Calculated properties

Task: estimate the DFT (PBEsol) result for Y2ScInN4 (space group Cmmm) (-3% uniaxial strain along [010], other dimensions held).
Answer: wavenumber of the lowest-lying optical phonon at the Brillouin zone centre (negative if imaginary) 84.41 cm-1

Q: What does r2SCAN meta-GGA give for Al2 As1 In1 P2 (space group I-4m2, #119) (-3.6% strain applied along the [110] axis)?
A: The a-axis lattice constant is 3.967 Å, the c-axis length is 17.28 Å, the theoretical density is 3.737 g cm⁻³, the mean nearest-neighbour distance is 2.416 Å, the shortest Al–X distance (X in the first shell) is 2.379 Å and the longest Al bond length in the first coordination shell is 2.448 Å.